DFT results

Compound, Symmetry, Functional, Formation energy [eV/atom]
Tb2PtAl4Si2, I4/mmm, r²SCAN, -0.80